Simulation summary

Crystal & Space group & Theory & Remark & Result \\
\hline
PdPt2Zn4 & I4/mmm & r²SCAN & elastically unstable & density ρ 11.6 g/cm^3 \\
TmIrSn & P$\bar{6}$2m & r²SCAN & - & dip position in the reflection spectrum 630 nm; dip reflectivity R$_{dip}$ 38 % \\
CuFe$_2$Cl$_6$ & Cc & HSE06 & - & computed smallest valence-to-conduction band separation at the same k-point 1.36 eV \\
Cu$_2$SeS & P$\bar{4}$m2 & r²SCAN & - & elastic shear modulus 15.3 GPa; Young's modulus of elasticity 43.4 GPa; Poisson's coefficient ν 0.41; density ρ 5.31 g/cm^3; bulk modulus (K) 84.9 GPa; universal elastic anisotropy (A$_U$) 1.5 \\